Simulation summary

When a Cl atom (bonded to Zr; one of 4 alike) of intact adsorbed ZrCl4 on α-quartz-type SiO₂(101̄0) with a vicinal silanol density of 7.6 per nm² (coverage 0.76 per nm²) is calculated with r2SCAN+rVV10, the bond length Cl-Zr is 2.36 Å and the height above the adsorbate-free surface's top heavy atom is 1.8 Å.

We ran r2SCAN+rVV10 on a Cl atom (in Cl3Zr; bonded to Zr, and to In of the surface; one of 2 alike) of reacted ZrCl4 (split into Cl3Zr (on In and O) and Cl (on In)) on (111)-oriented bixbyite In₂O₃ with a bare surface (coverage 0.56 per nm²) (remark: other products may be lower) and found that its bond length Cl-Zr is 2.51 Å, its bond length Cl-In (to the surface) is 2.75 Å and its height above the adsorbate-free surface's top heavy atom is 1.9 Å.